When a T-phase (P42/nmc) Hf₀.₅Zr₀.₅O₂ (110) film with 6 layers of metal ions and vacuum on both sides (indexed on a 3.6 × 3.6 × 5.2 Å cell, Hf and Zr in alternate planes, in-plane lattice relaxed, with areas as cut, bare) is calculated with r2SCAN+rVV10 (remark: not checked against measurements), the eff. coordination no., cation layer 1 from the surface, avg. of both faces is 4.9, the eff. coordination no., cation layer 2 from the surface, avg. of both faces is 6.5 and the eff. coordination no., cation layer 3 from the surface, avg. of both faces is 7.0.
When a substrate-free film of 8 cation planes cut parallel to (100) from a halite-type MgO crystal (Fm-3m) (2×2 cell, with 1 × (3 O replaced by 2 N) on each face per 35 Å² cell) is calculated with r2SCAN+rVV10 (remark: not checked against measurements), the eff. coordination no., cation layer 1 from the surface, avg. of both faces is 3.8, the eff. coordination no., cation layer 2 from the surface, avg. of both faces is 5.7, the eff. coordination no., cation layer 3 from the surface, avg. of both faces is 6.0 and the eff. coordination no., cation layer 4 from the surface, avg. of both faces is 6.0.
When an unsupported 5-cation-layer ZrO₂ (211) slab cleaved from the antipolar Pbca phase (10.1 × 5.3 × 5.1 Å cell setting, +1.5% equibiaxial strain, adsorbate-free) is calculated with r2SCAN+rVV10 (remark: not checked against measurements), the eff. coordination no., cation layer 1 from the surface, avg. of both faces is 5.6, the eff. coordination no., cation layer 2 from the surface, avg. of both faces is 6.8 and the eff. coordination no., cation layer 3 from the surface, avg. of both faces is 6.8.
We ran r2SCAN+rVV10 on a free-standing (001) film of 6 cation layers cut from β (C2/m) Ga2O3 (indexed on a 12.2 × 3.0 × 5.8 Å cell, 2×1 cell, with 1 × (O replaced by 2 F) on each face per 37 Å² cell) (remark: not checked against measurements) and found that its eff. coordination no., cation layer 1 from the surface, avg. of both faces is 4.8, its eff. coordination no., cation layer 2 from the surface, avg. of both faces is 4.9 and its eff. coordination no., cation layer 3 from the surface, avg. of both faces is 4.9.
We ran r2SCAN+rVV10 on a substrate-free HfO₂ film 6 cation layers thick, cut parallel to the (100) plane of the monoclinic P21/c crystal (with 2 NH in place of 2 O per face in a 27 Å² surface unit cell) (remark: not checked against measurements) and found that its eff. coordination no., cation layer 1 from the surface, avg. of both faces is 5.7, its eff. coordination no., cation layer 2 from the surface, avg. of both faces is 6.5 and its eff. coordination no., cation layer 3 from the surface, avg. of both faces is 6.8.
We ran r2SCAN+rVV10 on a free-standing (110) film of 3 cation layers cut from zinc blende (F-43m) ZnO (4.5 x 4.5 x 4.5 Å reference cell for hkl, uncovered surfaces) (remark: not checked against measurements) and found that its eff. coordination no., cation layer 1 from the surface, avg. of both faces is 2.9 and its eff. coordination no., cation layer 2 from the surface, avg. of both faces is 4.0.
When a substrate-free TiO₂ film (tetragonal rutile, P42/mnm) with (110) orientation and 4 layers of cations (biaxial strain ε = -2%, bare surfaces) is calculated with r2SCAN+rVV10 (remark: not checked against measurements), the eff. coordination no., cation layer 1 from the surface, avg. of both faces is 5.0 and the eff. coordination no., cation layer 2 from the surface, avg. of both faces is 5.4.
When the 13-cation-layer α-Al₂O₃(10-10) slab (corundum, R-3c) in vacuum (4.8 x 4.8 x 13.0 Å reference cell for hkl, uncovered surfaces) is calculated with r2SCAN+rVV10 (remark: not checked against measurements), the eff. coordination no., cation layer 1 from the surface, avg. of both faces is 3.8, the eff. coordination no., cation layer 2 from the surface, avg. of both faces is 5.0, the eff. coordination no., cation layer 3 from the surface, avg. of both faces is 5.5, the eff. coordination no., cation layer 4 from the surface, avg. of both faces is 5.7, the eff. coordination no., cation layer 5 from the surface, avg. of both faces is 5.8 and the eff. coordination no., cation layer 6 from the surface, avg. of both faces is 5.8.
We ran r2SCAN+rVV10 on a wurtzite AlN (10-10) slab model (space group P63mc, 7 cation layers, no substrate) (bare surfaces) (remark: not checked against measurements) and found that its eff. coordination no., cation layer 1 from the surface, avg. of both faces is 3.4, its eff. coordination no., cation layer 2 from the surface, avg. of both faces is 4.0, its eff. coordination no., cation layer 3 from the surface, avg. of both faces is 4.0 and its eff. coordination no., cation layer 4 from the surface, avg. of both faces is 4.0.